Calculated properties

Na-Hf-Ga compound NaHfGa₈ (space group C2/m), (0 1 0) surface, film thickness 9.0 Å | PBEsol | surface formation energy 0.68 J m⁻²
Pb2CuTeO6 (space group I4/m), F substituting for O (1-fold site), 1 in 30 | PBEsol (remark: doubtful) | calculated max. energy gap near E_F 0.329 eV
ordered Ge₀.₅Si₀.₅O₂ (space group C222₁) | HSE06@PBE | calculated max. energy gap near E_F 5.944 eV | calculated electronic gap between occupied and empty levels 5.944 eV
Ga3 Se2 Te1, 2D slab | PBE+D3(BJ) | CBM depth below vacuum 3.88 eV
ordered Sn₀.₅Ge₀.₂₅Si₀.₂₅O₂ (space group Cmmm), neutral missing Sn atom, simulation box of 24 atoms | PBE (remark: doubtful: the moment doesn't fit the electron count, so bands are partly filled on this k-mesh) | calculated max. energy gap near E_F 1.278 eV | calculated electronic gap between occupied and empty levels 0.000 eV
S3 Se1 V1 W1 (space group P3m1), neutral missing Se atom, simulation box of 24 atoms | HSE06 | net μ_spin per cell 4.124 μB | maximum local spin moment 1.045 μB
Ge2 O6 Ti1 (space group C2), (0 0 1) surface, film thickness 5.9 Å | revTPSS (remark: doubtful: it includes the strain energy of another functional's geometry) | surface formation energy 1.50 J m⁻²
Al1 As1 In2 P2 (space group P3m1) | PBE | average volume per atom 25.4 A^3/atom
lanthanum manganese ruthenium silicide LaMnRuSi₂ (space group I4̄m2) | WC | electronic DOS in a window of about ±0.2 eV centered on the Fermi energy 0.421 states/eV per atom | spin polarization near E_F 11.09 % | maximum local spin moment 2.532 μB
VTaGeSi3 (space group P4mm) | PBE | calculated band-gap energy 0.00 eV
Br1 K1 O4 (space group I4₁/a), substitutional Ba on the K site, 1 out of 4 | optB88-vdW | net μ_spin per cell 1 μB | maximum local spin moment 0.350 μB
Nd₂CuO₄ (neodymium cuprate) (space group I4/mmm), (1 0 0) surface, film thickness 3.9 Å | r²SCAN | net magnetic moment μ 0.90 μB/atom